First-principles data

Formula	Space group	Method	Remark	Structural energy difference relative to the Pbca form [meV/atom]
Gd2S3-type scandium oxide	-	SevenNet-0 (machine-learned potential)	-	109.8
anatase-type tin dioxide	I41/amd, tetragonal	DFT-LDA	doubtful: it includes the strain energy of another functional's geometry	26.46
orthorhombic lanthanum tantalate	-	HSE06 hybrid DFT	doubtful: it includes the strain energy of another functional's geometry	-11.03